Computed values

rhombohedral AgP2S6Sb in R-3, no. 148 by r2SCAN => magnetic moment per atom 0.00 Bohr magnetons per atom